Hg3CdZn2Te6 in Cm, No. 8 was studied in r²SCAN+D3(BJ) (remark: doubtful: it includes the strain energy of another functional's geometry), where its energy of mixing from ZnHgTe2 and CdHgTe2 in the Cm structure equals 7.791 meV/atom.